Task: estimate the HSE06 result for the Al–O complex (Al_Si–O_C) in 4H-SiC (P63mc, No. 186) (4H polytype, charge 0, spin 1/2, on the hexagonal site of C and the quasi-cubic site of Si, about C1 symmetry, nucleus: Si with 4 C at 1.87 to 1.89 Å, 2.9 Å from the atom with the most spin, the highest in isotropic coupling's size of 3 such) (remark: the isotropic part lacks core polarization).
Answer: Si-29 contact hyperfine constant -40.5 MHz and anisotropic HF interaction constant b for ²⁹Si (defined by A∥ = a + 2b) -2.24 MHz